formula & space group & system & functional & remark & ⁹¹Zr quadrupole coupling constant CQ [MHz] \\
\hline
HfZrO4 & #7 & carbon substituting for oxygen neighboring titanium substituting for hafnium, polar orthorhombic phase, Hf and Zr in alternate (001) planes, charge +1, spin 1/2, on the O site with 2 Hf and 1 Zr at a mean 2.11 Å, about C1 symmetry, nucleus: Zr with 6 O at 2.03 to 2.28 Å and 1 C at 2.59 Å, 2.59 Å from the atom with the most spin & r2SCAN on HSE06 geometries & not checked against measurements; this charge is never the stable one & -52.3 \\
monoclinic ZrO2 & - & nitrogen substituting for oxygen neighboring nitrogen substituting for oxygen, charge -1, spin 1/2, on the O site with 4 Zr at a mean 2.21 Å and the O site with 4 Zr at a mean 2.21 Å, about Ci symmetry, nucleus: Zr with 5 O at 2.07 to 2.30 Å and 2 N at 2.12 to 2.26 Å, 2.12 Å from the atom with the most spin, mean of 2 alike & r2SCAN on HSE06 geometries & this charge is never the stable one; the sign means little, as η is near 1 & 30.3 \\